Simulation summary

Formula & System & Method & Remark & Result \\
\hline
the reaction RhCl* → Rh* + Cl* on Rh(100) & - & harmonic transition-state theory on rev-vdW-DF2 & this method missed its lab check on barriers & base-10 logarithm of the forward reaction rate constant in s⁻¹ at 200 °C 10.5; base-10 logarithm of the forward reaction rate constant in s⁻¹ at 300 °C 10.8; base-10 logarithm of the forward reaction rate constant in s⁻¹ at 400 °C 11.0; log10 of the reverse reaction rate per site in s⁻¹ at unit coverages and 300 °C 9.1 \\
reaction Ir(EtCp)(chd)* → Ir(EtCp)* + chd* on Ir(211) precovered with 5.5 H per nm² & 1.82 nm² cell, chd: 1,3-cyclohexadiene & harmonic transition-state theory on rev-vdW-DF2 & this method missed its lab check on clean surfaces' barriers; an adsorbate's ring lies on the surface, and has nearly left its metal; DFT didn't follow the whole path; the saddle is mainly another motion than the bond's breaking; may be too fast, as any rise to the separated fragments isn't counted & base-10 logarithm of the forward reaction rate constant in s⁻¹ at 200 °C -1.4; base-10 logarithm of the forward reaction rate constant in s⁻¹ at 300 °C 1.2; base-10 logarithm of the forward reaction rate constant in s⁻¹ at 400 °C 3.1 \\
decomposition of surface-bound CH$_3$CH$_2$OH to surface-bound CH$_3$CH$_2$O and H on Ru(0001) with 5.9 coadsorbed CH$_3$ per nm² & lateral cell area: 1.02 nm² & harmonic transition-state theory on rev-vdW-DF2 & this method missed its lab check on clean surfaces' barriers & base-10 logarithm of the forward reaction rate constant in s⁻¹ at 200 °C 7.5; base-10 logarithm of the forward reaction rate constant in s⁻¹ at 300 °C 8.4; base-10 logarithm of the forward reaction rate constant in s⁻¹ at 400 °C 9.1; log10 of the reverse reaction rate per site in s⁻¹ at unit coverages and 300 °C 2.1 \\